r2SCAN meta-GGA run on amorphous InGaZnO4 (cooled at 270 K/ps), In atom (bonded to 5 O at 2.04 to 2.25 Å), defect-free, quenched sample 1 (remark: such values missed their lab check, which had only other elements; a learned potential made the glass) finished: ¹¹⁵In quadrupolar coupling constant C_Q = -232 MHz, electric field gradient asymmetry parameter = 0.26